Crystal; Space group; Case; Method; Remark; Result
orthorhombic TiNbWAg; Pmmm, orthorhombic; -; rev-vdW-DF2; -; cell volume per atom 17 Å³ per atom
hexagonal RbKHgP; P6_3mc, hexagonal; -; DFT-PBEsol; -; "N(E) within ~0.2 eV of EF 0.740 states/eV per atom; elastic stiffness constant C11 14.07 GPa; elastic stiffness constant C12 26.56 GPa; elastic stiffness constant C13 9.85 GPa; elastic stiffness constant C33 22.61 GPa; elastic stiffness constant C44 9.92 GPa"
monoclinic MoTlOCl4; C2, monoclinic; -0.75% biaxial strain in the (100) plane; vdW-DF-C09; -; net magnetic moment μ 0.1 μB per atom
Mg2GeTe4; I-42m; -; MACE-MPA-0 (machine-learned potential); -; cell volume per atom 36 Å³ per atom
cubic MgScZnNi; F-43m, cubic; -; hybrid DFT (HSE06); -; heat of formation -0.3 eV atom⁻¹
tetragonal Cs2AuCdI; P4/nmm, tetragonal; -; DFT-PBEsol; -; calculated band gap 0.0 eV
rhombohedral Ge5SSe3Te; R3m, rhombohedral; -; PET-OMAD-S (machine-learned potential); without LO-TO splitting; highest optical phonon frequency at Γ 243 cm^-1
cubic NiAuTe; F-43m, cubic; on the lattice of NiCuTe; DFT-PBEsol; -; net magnetic moment μ 0.0 μB per atom